1. α-cristobalite SiO2(101) slab bearing 4.9 single silanols (≡Si-OH) per square nanometer of surface, band of the O-H stretch of hydrogen-bonded OH bonded to Si and Zr (one mode per cell) at the reacting site after the step O-SiMe3* + ZrCl4 → O-ZrCl3* + SiMe3Cl (earlier: SiMe3(NMe2) binds at O-H and loses NMe2 as HNMe2), A_cell = 1.6 nm²: r2SCAN+rVV10 (remark: such values missed their lab check in r2SCAN+rVV10; the product may have lower forms) band position (harmonic approximation) 3566 1/cm, harmonic frequency with H replaced by D 2597 1/cm
2. diamond-cubic Ge, As_Ge–Si_Ge, at the measured lattice, charge +1, C3v symmetry, local vibrational mode: the highest of 2, 2-fold degenerate: DFT-r2SCAN harmonic wavenumber ν̃ 385 1/cm, harmonic mode frequency ω (64-site supercell, Brillouin zone sampled at one point) 386 1/cm, ω_harm (defect ²⁸Si → ³⁰Si) 375 1/cm
3. bare Ir(111), loss peak (mostly the Si-H stretch of SiH bonded to Cl and two Ir) in the infrared difference spectrum (after less before, reacting groups only, field normal to the surface, 20 cm-1 line width) of the step SiH2Cl* → SiH2* + Cl* (earlier: SiH2Cl2 dissociates at its bond to Cl), 1.0 nm² cell: r2SCAN+rVV10 (remark: such values missed their lab check in r2SCAN+rVV10; one H had left the Si atom beforehand, which the equation doesn't show; the product may have lower forms) band position (harmonic approximation) 2227 1/cm
4. adsorbate-free Mo(110), band of the N-C stretch of CH2 bonded to two Mo and N (mixed with the N-C stretch of CH3 bonded to N; one mode per cell) at the reacting site after the step NMe2* → MeN=CH2* + H* (earlier: NMe2 is adsorbed alone), A_cell = 1.1 nm²: r2SCAN+rVV10 (remark: such values missed their lab check in r2SCAN+rVV10; the product may have lower forms) band position (harmonic approximation) 885 1/cm
5. H-terminated Si(100)-(2×1) (one H per dimer atom), band of the skeletal bend at C bonded to three C and Hf (mixed with the skeletal bend at CH bonded to two C and Hf; the higher in wavenumber of 2 such; 2 modes per cell) at the reacting site after the step Si-H* + Hf(MeCp)2Me(OMe) → Si-Hf(MeCp)2(OMe)* + CH4, A_cell = 1.2 nm²: DFT-PBEsol (remark: the product may have lower forms) mean harmonic wavenumber weighted by IR intensity 615 1/cm
6. hydroxylated (0001) surface of α-Al2O3 at a bridging OH coverage of 15.3 nm⁻², band of the rock of CH3 bonded to Al (mixed with the bend of OH bonded to two Al; the lower in wavenumber of 2 such; one mode per cell) at the reacting site after the step O-SiMe3* + AlMe3 → O-AlMe2* + SiMe4 (earlier: SiMe3(NMe2) binds at O-H and loses NMe2 as HNMe2), A_cell = 1.4 nm²: r2SCAN+rVV10 (remark: such values missed their lab check in r2SCAN+rVV10; the product may have lower forms; less sure, as it couples to atoms that were held) band position (harmonic approximation) 635 1/cm
7. β-Si3N4(0001) with surface densities of 6.0 nm⁻² for NH2 and 6.0 nm⁻² for NH, band of the Si-N stretch of NH2 bonded to Si (2 modes per cell) at the reacting site after the step N-H* + Si(nPr)Cl3 → N-Si(nPr)Cl2* + HCl, A_cell = 1.5 nm²: rev-vdW-DF2 (remark: such values missed their lab check in r2SCAN+rVV10; the product may have lower forms) mean harmonic wavenumber weighted by IR intensity 816 1/cm
8. o-HfO2 (Pca2_1), Si_Hf–O_i, charge +2, at a 3-fold site of O, C1 symmetry, local vibrational mode: the 3rd highest of 4: DFT-r2SCAN (remark: its lab check passed, but had no case like this) harmonic wavenumber ν̃ 868 1/cm, ω_harm (defect ²⁸Si → ³⁰Si) 862 1/cm, harmonic mode frequency ω (¹⁸O/¹⁸O defect instead of ¹⁶O/¹⁶O) 864 1/cm